monoclinic HfO2 (space group P21/c), S on O's site next to W on Hf's site, charge 0, spin 1, on the O site with 3 Hf at a mean 2.08 Å, about C1 symmetry, nucleus: S with 1 W at 2.28 Å and 2 Hf at 2.39 to 2.53 Å, part of the defect, 2.28 Å from the atom with the most spin by HSE (remark: the isotropic part lacks core polarization) => isotropic hyperfine parameter a for ³³S -5.50 MHz, b(³³S) [A∥ = a + 2b] -1.45 MHz
β-Ga2O3, zinc atom occupying a gallium lattice site complexed with a sulfur atom occupying an oxygen lattice site, charge 0, spin 1/2, on the Ga site with 4 O at a mean 1.84 Å and the O site with 3 Ga at a mean 1.91 Å, about Cs symmetry, nucleus: S with 1 Zn at 2.31 Å and 2 Ga at 2.31 to 2.32 Å, part of the defect and with the most spin by DD-PBE0 on HSE06 geometries (remark: this charge is never the stable one; the isotropic part lacks core polarization) => isotropic hyperfine parameter a for ³³S 18.7 MHz, b(³³S) [A∥ = a + 2b] 74.5 MHz
wurtzite AlN (space group P63mc), S on N's site next to Ti on Al's site, charge 0, spin 1, about C3v symmetry, nucleus: S with 3 Al at 2.20 Å and 1 Ti at 2.35 Å, part of the defect, 2.35 Å from the atom with the most spin by r²SCAN on HSE06 geometries (remark: the isotropic part lacks core polarization) => isotropic hyperfine parameter a for ³³S -9.40 MHz, b(³³S) [A∥ = a + 2b] -0.23 MHz
diamond cubic Si (space group Fd-3m), Ge on Si's site next to S on Si's site, charge +1, spin 1/2, about C3v symmetry, nucleus: S with 3 Si at 2.34 Å, part of the defect, 2.87 Å from the atom with the most spin by HSE (remark: the isotropic part lacks core polarization) => isotropic hyperfine parameter a for ³³S 193 MHz, b(³³S) [A∥ = a + 2b] 0.42 MHz
wurtzite ZnO (space group P63mc), zinc vacancy defect complexed with a sulfur atom occupying an oxygen lattice site, charge -1, spin 1/2, about Cs symmetry, nucleus: S with 3 Zn at 2.30 to 2.31 Å, part of the defect and with the most spin by r²SCAN on HSE06 geometries (remark: this charge is never the stable one; the isotropic part lacks core polarization) => isotropic hyperfine parameter a for ³³S 90.8 MHz, b(³³S) [A∥ = a + 2b] 41.9 MHz
alpha-quartz SiO2 (space group P3221), sulfur atom occupying an oxygen lattice site complexed with a gallium atom occupying a silicon lattice site, charge 0, spin 1/2, about C1 symmetry, nucleus: S with 1 Si at 2.12 Å and 1 Ga at 2.34 Å, part of the defect and with the most spin by PBEsol on HSE06 geometries (remark: the isotropic part lacks core polarization) => isotropic hyperfine parameter a for ³³S 18.3 MHz, b(³³S) [A∥ = a + 2b] 72.9 MHz
HfZrO4 (space group Pc), sulfur atom occupying an oxygen lattice site, polar orthorhombic phase, Hf and Zr in alternate (001) planes, charge -1, spin 1/2, on the O site with 1 Hf and 2 Zr at a mean 2.11 Å, about C1 symmetry, nucleus: S with 2 Zr at 2.37 to 2.41 Å, 2 Hf at 2.47 to 3.00 Å and 2 O at 2.62 to 2.72 Å, part of the defect, 2.37 Å from the atom with the most spin by r²SCAN on HSE06 geometries (remark: the isotropic part lacks core polarization) => isotropic hyperfine parameter a for ³³S -3.37 MHz, b(³³S) [A∥ = a + 2b] -0.17 MHz
4H-SiC, vanadium atom occupying a silicon lattice site complexed with a sulfur atom occupying a carbon lattice site, 4H polytype, charge +2, spin 1/2, on the quasi-cubic site of C and the quasi-cubic site of Si, about Cs symmetry, nucleus: S with 3 Si at 2.19 to 2.20 Å and 1 V at 2.38 Å, part of the defect, 2.38 Å from the atom with the most spin by DD-PBE0 on HSE06 geometries (remark: the isotropic part lacks core polarization) => isotropic hyperfine parameter a for ³³S -8.44 MHz, b(³³S) [A∥ = a + 2b] -0.54 MHz
alpha-Al2O3, sulfur atom occupying an oxygen lattice site, charge +1, spin 1/2, about C2 symmetry, nucleus: S with 4 Al at 2.13 to 2.28 Å, part of the defect and with the most spin by r²SCAN on HSE06 geometries (remark: this charge is never the stable one; the isotropic part lacks core polarization) => isotropic hyperfine parameter a for ³³S 51.2 MHz, b(³³S) [A∥ = a + 2b] 67.7 MHz